r²SCAN predicts that the recoil ejection of Br from the surface of Si(100)-(2×1):Br with one Br per dimer Si atom (1.18 nm² slab at 0 K, outermost Br launched along the outward normal, 1 bond to substrate Si) (remark: Bader's method divides the host's own bonds unreliably) has a pre-recoil average Bader net charge of the silicon atoms bonded to it of 0.59 e.